Li2AgGe [R-3m]
functional: r2SCAN meta-GGA
modulus of elasticity in shear: 33.0 GPa
elastic modulus (E): 83.1 GPa
Poisson's ratio: 0.26
crystallographic density Dx: 5.31 g/cm^3
bulk modulus B: 56.8 GPa
elastic anisotropy (universal index): 3.2

NiSbAs [Pmn21]
functional: r2SCAN meta-GGA
modulus of elasticity in shear: 52.9 GPa
elastic modulus (E): 136 GPa
Poisson's ratio: 0.29
crystallographic density Dx: 7.58 g/cm^3
bulk modulus B: 108 GPa
elastic anisotropy (universal index): 1.4

V4FeRu3 [Pmmm]
functional: r2SCAN meta-GGA
modulus of elasticity in shear: 87.6 GPa
elastic modulus (E): 233 GPa
Poisson's ratio: 0.33
crystallographic density Dx: 8.88 g/cm^3
bulk modulus B: 226 GPa
elastic anisotropy (universal index): 0.25

EuZn11 [I41/amd]
functional: r2SCAN meta-GGA
modulus of elasticity in shear: 60.2 GPa
elastic modulus (E): 146 GPa
Poisson's ratio: 0.22
crystallographic density Dx: 7.73 g/cm^3
bulk modulus B: 86.1 GPa
elastic anisotropy (universal index): 0.03